First-principles data

Within LAK on r2SCAN geometries, a Ga atom (bonded to 4 O; 1.62 Å from the defect) at an O vacancy with one H 3.2 Å away (charge -1; as H on metal; the missing O was bonded to 3 Ga; the metals nearest to the vacant site are Ga at 1.6 Å, In at 1.8 Å, Ga at 2.1 Å, Ga at 3.1 Å and Ga at 3.4 Å) in non-crystalline In-Ga oxide of metal composition In:Ga = 1:5 (remark: such values missed their lab check; a learned potential made the glass; metals trap two of the electrons, and in HSE06 such forms are almost never as stable as charge +1) is found to have a ⁷¹Ga quadrupole coupling C_Q (eQV_zz/h) of -21.5 MHz.
A Ga atom (with a share of the trapped electrons; neighbours O at 1.90, 1.96 and 1.97 Å; nearest metal Ga at 2.73 Å; 1.25 Å from the defect) at an O vacancy (charge 0; the missing O was bonded to 4 Ga; nearest metals Ga at 1.2 Å, Ga at 1.7 Å, Ga at 2.2 Å, Ga at 2.5 Å and Ga at 3.5 Å) in amorphous Ga2O3 was studied in LAK on r2SCAN geometries (remark: such values missed their lab check; a learned potential made the glass), where its ⁷¹Ga quadrupole coupling C_Q (eQV_zz/h) equals -18.1 MHz and its η_Q equals 0.68.
Within LAK on r2SCAN geometries, a Ga atom (bonded to 5 O at 1.83 to 2.33 Å) in non-crystalline Ga-Zn oxide of metal composition Ga:Zn = 1:1 (defect-free, quenched sample 8) (remark: such values missed their lab check; a learned potential made the glass) is found to have a ⁷¹Ga quadrupole coupling C_Q (eQV_zz/h) of 20.9 MHz.
Within LAK on r2SCAN geometries, a Ga atom (with a share of the trapped electrons; neighbours O at 1.83, 1.94 and 1.98 Å; nearest metal In at 2.70 Å; 3.02 Å from the defect) at an O vacancy holding one H (charge -1; as H on metal; the missing O was bonded to 2 In, 1 Ga and 1 Zn; nearest metals In at 2.0 Å, In at 2.2 Å, Zn at 2.5 Å, Ga at 3.0 Å and Zn at 3.1 Å) in amorphous multicomponent oxide with In, Ga and Zn cations in a mole ratio of 2:1:3 (remark: such values missed their lab check; a learned potential made the glass; metals trap two of the electrons, and in HSE06 such forms are almost never as stable as charge +1) is found to have a ⁷¹Ga quadrupole coupling C_Q (eQV_zz/h) of 26.6 MHz and a η_Q of 0.76.